monoclinic nickel platinum sulfide NiPtS4 in P2/m, temperature: 600 K
functional: r2SCAN+rVV10
median free path (heat carriers): 77 nm
median speed (heat carriers): 3.2 km/s
median lifetime (heat carriers): 21 ps

monoclinic barium gallium oxide BaGa2O4 in Cc, temperature: 600 K
functional: r²SCAN
median free path (heat carriers): 11 nm
median speed (heat carriers): 2.2 km/s
median lifetime (heat carriers): 5.0 ps

orthorhombic ordered BaHf0.75Ti0.25O3 in Amm2, temperature: 300 K
functional: r²SCAN
median free path (heat carriers): 14 nm
median speed (heat carriers): 2.7 km/s
median lifetime (heat carriers): 6.3 ps

TeSe2 in C2, at 600 K
functional: r2SCAN+rVV10
median free path (heat carriers): 8.2 nm
median speed (heat carriers): 1.8 km/s
median lifetime (heat carriers): 4.4 ps